Computed values

compound & case & method & remark & min E_seg vs. substitutional solute in bulk NiSi2 (E_seg < 0: segregation favored) [eV] \\
\hline
Al substituting for Ni at the Σ11 (113)[1-10] symmetric tilt grain boundary in fluorite NiSi2 & one solute atom per 0.72 nm² & PBEsol & not checked against measurements & -0.58 \\